crystal & space group & case & theory & remark & result \\
\hline
GeBi$_{2}$Se$_{4}$ & #160 & - & r2SCAN+rVV10 & - & cell length a 4.072 Å; unit-cell parameter c 39.93 Å; ρ 7.007 g/cm^3; mean distance to the closest neighbouring atom 2.818 Å; average interlayer distance d 13.31 Å \\
Y$_{2}$RhSn(100) slab & #11 & 11.6 Å film & optB88-vdW & - & D(E) averaged from about 0.2 eV below to about 0.2 eV above E$_{F}$ 0.761 states/eV per atom \\
CsLiHgSe$_{2}$ & #119 & magnesium replacing lithium, 1 in 5 & r2SCAN+rVV10 & - & calculated largest energy gap near the Fermi level 1.230 eV; calculated E$_{gap}$ (HOMO-LUMO) 0.000 eV \\
MoMn$_{2}$Al & #225 & - & r2SCAN & doubtful & cell length a 6.141 Å \\
LuScCu$_{2}$O$_{2}$S$_{2}$ & #99 & - & r2SCAN & - & cell length a 3.694 Å; unit-cell parameter c 8.288 Å; ρ 6.507 g/cm^3; mean distance to the closest neighbouring atom 2.244 Å; average nearest-neighbor distance around S (CN = 4) 2.390 Å \\
Cd$_{3}$STe$_{2}$ & #156 & neutral missing tellurium atom (site 4 of 4), 48-atom cell & r2SCAN & - & average nearest-neighbor outward relaxation at the defect site -0.347 Å; max. displacement of host atoms 0.633 Å \\
Mn$_{2}$Rh$_{9}$Cu & #123 & neutral missing rhodium atom (site 3 of 4), 48-atom cell, from the pure elements & PBEsol & - & formation energy E$_{f}$ 2.03 eV \\
Re$_{2}$WNi$_{12}$ & #87 & - & PBEsol & - & atomic volume 11.1 Å³ per atom \\
PbCaZnS$_{3}$ & #63 & - & PBEsol & - & enthalpy of formation -1.11 eV atom⁻¹ \\
Y2Sc5GaN8 & C222 & neutral Sc vacancy (site 1 of 4), 32-atom cell, from the pure elements & PBEsol & - & formation energy E$_{f}$ 8.44 eV \\
W6SeS3 & Amm2 & - & optB88-vdW & doubtful: it includes the strain energy of another functional's geometry & enthalpy of formation -0.09 eV atom⁻¹ \\
Ba$_{3}$SrPd$_{2}$Ag$_{6}$Ga$_{8}$ & #42 & - & PBEsol & - & atomic volume 21.8 Å³ per atom \\
Mo$_{2}$Ir$_{3}$Rh$_{3}$ & #187 & neutral molybdenum-on-iridium antisite defect, 24-atom cell, from the pure elements & BEEF-vdW & doubtful: it includes the strain energy of another functional's geometry & formation energy E$_{f}$ 0.25 eV \\
La3Cu & Pnma & (100) surface, 7.0 Å film & HISS & - & calculated energy band gap 0.00 eV \\
Ag$_{5}$Al & #123 & neutral missing aluminum atom, 24-atom cell, Ag-rich & r2SCAN & doubtful & formation energy E$_{f}$ 0.65 eV \\
Ca2BiAs & P4/mmm & (110) surface, 5.0 Å film & r2SCAN & - & specific surface energy 0.46 J m-2 \\